DFT results

crystal & space group & method & remark & enthalpy of formation [eV/atom] & experiment \\
\hline
MnCoNi$_{6}$ & R$\bar{3}$m, #166 & SevenNet-l3i5 (machine-learned potential) & - & 0.1 & - \\
GaAl$_{2}$BN$_{4}$ & Cm, #8 & DFT-LDA & doubtful: it includes the strain energy of another functional's geometry & -1.0 & - \\
TaNb$_{2}$C$_{3}$ & P$\bar{3}$m1, #164 & DFT-LDA & doubtful: it includes the strain energy of another functional's geometry & -0.7 & - \\
TeMoO$_{6}$ & P4mm, #99 & r2SCAN meta-GGA & - & -1.5 & - \\
molybdenum diboride & P6$_{3}$/mmc, #194 & DFT (PBE) & doubtful: it includes the strain energy of another functional's geometry & -0.4 & MoB2 (hexagonal, P6/mmm): formation enthalpy = -96.3 kJ/mol (298 K) \\
Si$_{2}$CGe & P3m1, #156 & DFT (PBE) & - & 0.4 & - \\
MgCdZn$_{4}$O$_{6}$ & Cm, #8 & PBE+D3(BJ) & doubtful: it includes the strain energy of another functional's geometry & -1.6 & - \\
BeZn4Te5 & I-4m2 & LAK & doubtful: it includes the strain energy of another functional's geometry & -0.5 & - \\
NaLiNb2Se6 & R32 & SevenNet-0 (machine-learned potential) & - & -0.7 & - \\
Hf$_{2}$Si$_{2}$CGe$_{3}$ & Amm2, #38 & DFT (PBE) & - & 0.2 & - \\
AuAg & Pm$\bar{3}$m, #221 & SCAN & doubtful: it includes the strain energy of another functional's geometry & 0.0 & Ag0.5Au0.5 (alloy, Fm-3m): formation enthalpy = -0.95 kcal/mol (solid solution) \\
InGaAsP & Pmm2, #25 & DFT (PBEsol) & - & -0.3 & - \\